Task: estimate the RPBE on r2SCAN+rVV10 geometries result for the Au(001)/PbTiO$_{3}$(001)/SrRuO$_{3}$(001) capacitor, listed top to bottom, with SrO-ended SrRuO$_{3}$ and tetragonal P4mm PbTiO$_{3}$, in short circuit (17 cation planes thick, ending in TiO2, cubic perovskite SrRuO3 and fcc Au strained to fit the film, abrupt single-domain model, polarized away from the top interface, reached by spontaneous reversal from the opposite polarity) (remark: the same calculation in HSE06 missed its lab check; the top electrode is strained by up to 5.7%; sensitive to the k-mesh; carriers spilled into the film in r2SCAN+rVV10, so barriers and fields reflect a pinned band edge, not the interface).
Answer: electron barrier (interface that the polarization points away from) 0.82 eV, electron barrier (interface that the polarization points toward) -0.29 eV, hole barrier (interface that the polarization points away from) 0.88 eV and hole barrier (interface that the polarization points toward) 1.99 eV